Calculated properties

Crystal & Symmetry & System & Method & Result & experiment \\
\hline
GeH & R$\bar{3}$m, #166 & - & PBE0 & calculated direct band gap 2.437 eV & - \\
SnGeSTe & R3m, #160 & (0001) biaxial strain, ε = +1.6% & DFT (PBEsol) & perpendicular strain ε$_{⊥}$ along the (0001) normal -1.732 % & - \\
Cu$_{2}$HgGeS$_{2}$Te$_{2}$ & Fmm2, #42 & (010) biaxial strain, ε = -0.8% & PET-OMat-S (machine-learned potential) & lowest q = 0 optical phonon frequency ν$_{opt}$ (minus sign if imaginary) 24.79 1/cm & - \\
ordered Ge$_{0.5}$Sn$_{0.5}$S$_{2}$ & I$\bar{4}$, #82 & - & HSE06 hybrid DFT & formation energy from the elements -0.37 eV atom⁻¹ & - \\
alpha-Li$_{2}$O & - & under uniaxial strain of +4.5% in the [001] direction, other dimensions fixed & PET-OMAD-S (machine-learned potential) & E$_{strain}$ 9.978 meV per atom; applied uniaxial stress (σ > 0 for tension) 8.760 GPa & - \\
rhombohedral Ge4SSeTe2 & R-3m, No. 166 & at 1.5 gigapascals & HSE06 hybrid DFT & calculated energy band gap 0.39 eV & - \\
Li$_{3}$N & Pm$\bar{3}$m, #221 & uniaxial strain ε = +3% along [001] & DFT (PBEsol) & lowest q = 0 optical phonon frequency ν$_{opt}$ (minus sign if imaginary) 254.4 1/cm; mean κ$_{lat}$ (T = 300 K) 18.91 W m⁻¹ K⁻¹; phonon thermal conductivity κ$_{ph}$ in the plane normal to c at 300 K 19.13 W m⁻¹ K⁻¹; κ$_{ph}$ ∥ c at 300 K 18.46 W m⁻¹ K⁻¹; mean κ$_{lat}$ of the monoisotopic crystal at T = 300 K 19.82 W m⁻¹ K⁻¹ & - \\
CdSiP2 & I-42d & -1% biaxial strain in the (100) plane & DFT (PBEsol) & calculated direct band gap 1.165 eV & unstrained CdSiP2 (chalcopyrite, I-42d): smallest direct gap = 2.71 eV (90 K, thermoreflectance) \\